Sr3Al2SnGe in Imm2; DFT (PBEsol); Debye temperature Θ_D from the average sound velocity 282.5 K
SrAgTeF in P4/nmm, P_Te, 1 of 8 replaced; DFT (PBEsol); substitutional energy 1.18 eV
VPtB in Cmcm; r2SCAN+SOC; average DOS within approximately ±0.2 eV of the Fermi level 0.564 states/eV per atom
Cu2Ni3Ge2 in R-3m, H_i⁰, calculated in a cell of 28 atoms; DFT (LDA); average DOS within approximately ±0.4 eV of the Fermi level 0.420 states/eV per atom